formula  space group  functional  unscreened intraband plasma energy [eV]  minimum principal-axis bare plasma energy ħω_p,min [eV]  ħω of the lowest plasmon [eV]  Q_LSP (−ε′/ε″) at 633 nm  solar absorptance at zero transmittance [%]  fraction of daylight transmitted by a 10-nm-thick film [%]
rhombohedral Ni2CaSi  R-3m, rhombohedral  r²SCAN  5.81  2.28  14.06  0.16  41  41